Computed values

PBEsol on HSE06 geometries run on α-Al2O3 (R-3c), interstitial O, charge +1, spin 1/2, about C1 symmetry, nucleus: Al with 6 O at 1.81 to 1.98 Å, 2.44 Å from the atom with the most spin finished: quadrupole coupling eQVzz/h of ²⁷Al = 3.08 MHz, net spin on the atom (in its Voronoi cell) = 0.003 electrons